Q: What does DFT (r2SCAN) give for CuGaF6 [R-3]?
A: The shear modulus is 49.8 GPa, the Young's modulus is 114 GPa, the Poisson ratio is 0.14, the density is 4.62 g/cm³, the hydrostatic bulk modulus is 46.9 GPa and the universal anisotropy index is 2.3.

Task: estimate the DFT (r2SCAN) result for MnRh₂Pt [P4/mmm].
Answer: states at the Fermi level 0.69 per eV per atom

Q: What does r2SCAN+rVV10 shifted to the HSE06 gap give for C22H32N2O11 [P1]?
A: The refractive index at 589 nm (at 3° from b) is 1.62, the refractive index at 589 nm (at 29° from a) is 1.68 and the refractive index at 589 nm (at 24° from c) is 1.72.

Q: What does DFT (r2SCAN) give for Mg₂Cu₂Ga₃ [C2/m]?
A: The electrons per atom (filled shells, Cu 3d) is 9.7, the band centre from the Fermi level (filled shells, Cu 3d) is -3.93 eV, the electrons per atom (filled shells, Ga 4s) is 1.3, the band centre from the Fermi level (filled shells, Ga 4s) is -6.81 eV, the electrons per atom (filled shells, Ga 4p) is 2.8 and the band centre from the Fermi level (filled shells, Ga 4p) is -3.74 eV.

Q: What does r2SCAN+rVV10 give for CsAu₃S₂ [P3̄m1]?
A: The bulk modulus is 18 GPa.

Q: What does DFT (r2SCAN) give for Hf₂GaN [R3̄m]?
A: The quadrupole coupling size (Ga) is 67.3 MHz, the highest NQR line (Ga) is 33.6 MHz, the field gradient Vzz (N) is -0.16 ×10²¹ V/m², the field gradient's asymmetry (N) is 0.00, the quadrupole coupling size (N) is 0.080 MHz and the highest NQR line (N) is 0.060 MHz.

Q: What does DFT (r2SCAN) give for LaIr2Sb2 [P4/nmm]?
A: The resistivity times mean free path along worst axis is 26.0 ×10⁻¹⁶ Ω m² and the spin polarisation of current is 14 %.

Task: estimate the DFT (r2SCAN) result for La₂Rh₃Si [R3̄m].
Answer: volume 18.5 Å³/atom

Q: What does r2SCAN+rVV10 give for Y₆Ge₂BiSe₃ [C2/m]?
A: The band centre from the Fermi level (filled shells, Bi 6s) is -11.33 eV, the electrons per atom (filled shells, Bi 6p) is 3.8, the band centre from the Fermi level (filled shells, Bi 6p) is -2.63 eV, the electrons per atom (filled shells, Se 4p) is 4.7 and the band centre from the Fermi level (filled shells, Se 4p) is -4.56 eV.

Q: What does DFT (r2SCAN) give for ScHfNi₂ [Fm3̄m]?
A: The energy of formation is -0.43 eV/atom.

Task: estimate the DFT (r2SCAN) result for Cu2NiSiS4 [Fmm2].
Answer: nearest neighbours (Si–S) 2.15 Å, nearest neighbours (Ni–S) 2.26 Å and nearest neighbours (Cu–S) 2.27 Å

Task: estimate the DFT (r2SCAN) result for La2IrPtZn4 [Amm2].
Answer: volume 20.0 Å³/atom